Calculated properties

Calculations on NH₃* + Cl* → NH₂* + HCl* over Mo(110) at an Cl precoverage of 5.3 per nm² (lateral cell area: 1.12 nm²) with RPBE//rev-vdW-DF2 (remark: an adsorbed state may be short-lived) yield an E_TS − E(separately adsorbed products) of 0.22 eV.

Calculations on HCl* → Cl* + H* on Cl-precovered Rh(111) (4.0 Cl atoms/nm²) (lateral cell area: 1.01 nm²) with RPBE//rev-vdW-DF2 (remark: the saddle is mainly another motion than the bond's breaking) yield an E_TS − E(separately adsorbed products) of 0.87 eV.

Calculations on the formation of Ir* and F* from IrF* on the Ir(211) surface with B preadsorbed at an areal density of 16.4 nm⁻² (lateral cell area: 1.09 nm²) with RPBE//rev-vdW-DF2 (remark: the surface itself rearranges; an adsorbed state may be short-lived; the saddle has no imaginary mode on a rigid slab) yield an E_TS − E(separately adsorbed products) of 1.60 eV.

With optB88-vdW//rev-vdW-DF2, we obtain for SiH₄* decomposition to SiH₃* and H* on the (0001) face of ruthenium carrying 2.5 acetylacetonate groups per square nanometer (1.59 nm² cell, acac: acetylacetonate) (remark: the same calculation in rev-vdW-DF2 missed its lab check on clean surfaces' barriers) an E_TS − E(separately adsorbed products) of 0.52 eV and a transition-state level on the energy profile, with the gas-phase reactant as zero of -2.14 eV.